[r2SCAN] Al1 C2 In1 Mn4 (P6̄m2) (remark: doubtful: it includes the strain energy of another functional's geometry): formation energy = -0.13 eV per atom
[LDA] GeSi3C3Sn (Pm): formation energy = 0.27 eV per atom
[PBEsol] Ba2 O6 Ti1 Zr1 (Pmm2): formation energy = -3.33 eV per atom
[rSCAN] Hf1 O3 Pb1 (P4mm): formation energy = -2.86 eV per atom
[r2SCAN] Ge4SSe3 (Cm) (remark: doubtful: it includes the strain energy of another functional's geometry): formation energy = -0.22 eV per atom
[PBE+SOC] SnGeSe2 (R-3m) (remark: doubtful: it includes the strain energy of another functional's geometry): formation energy = -0.32 eV per atom
[PET-OMAD-S (machine-learned potential)] C2 Si1 Zr1 (P3m1), P3m1-type order, 38% pairs of dissimilar atoms: formation energy = -0.01 eV per atom
[MACE-MPA-0 (machine-learned potential)] Cd4HfSnO8 (P2/m): formation energy = -1.84 eV per atom
[PBE+U] Ca1 Cr2 F10 (C2): formation energy = -3.04 eV per atom
[LDA+SOC] C1 Ge4 Hf1 Si4 (R3m) (remark: doubtful: it includes the strain energy of another functional's geometry): formation energy = 0.29 eV per atom
[PBE+D3(BJ)] Si3Ge8C (Pm) (remark: doubtful: it includes the strain energy of another functional's geometry): formation energy = 0.20 eV per atom
[PBE] In4GaSbAs4 (I-4m2): formation energy = -0.22 eV per atom